## TiPtSe4 [P-3m1], neutral Se vacancy (next to 3 Pt), 24-atom cell, from the pure elements
MACE-MPA-0 (machine-learned potential) results
remark: doubtful: it includes the strain energy of another functional's geometry
E_form: 1.40 eV

## Ti3MoAl8 [Imm2], neutral Al vacancy (site 6 of 8), 24-atom cell, from the pure elements
DFT (r2SCAN) results
remark: doubtful: it includes the strain energy of another functional's geometry
E_form: 1.79 eV

## TlBiF4 [P21], neutral Tl-on-Bi antisite, 24-atom cell, from the pure elements
DFT (PBEsol) results
remark: doubtful: it includes the strain energy of another functional's geometry
E_form: 2.35 eV

## ordered Ge₁.₅Si₁.₅N₄ [#44], neutral N-site vacancy (site 2 of 4), 28-atom cell, chemical potentials of the pure elements
DFT (r2SCAN) results
E_form: 3.55 eV

## Al3GaAs4 [P-43m], neutral Ga interstitial, 32-atom cell, from the pure elements
DFT (PBEsol) results
E_form: 2.59 eV

## AsGa₃Sb₂ [#44], neutral As-on-Ga antisite (next to 2 As and 2 Sb), 30-atom cell, chemical potentials of the pure elements
DFT (PBEsol) results
E_form: 1.46 eV

## Mg4Zn3O7 [C2/m], neutral Zn vacancy (site 2 of 2), 56-atom cell, from the pure elements
MACE-MPA-0 (machine-learned potential) results
E_form: 1.76 eV

## Sn3GeO8 [P2/m], neutral Li interstitial, 24-atom cell, from the pure elements
DFT (PBE) results
E_form: -1.24 eV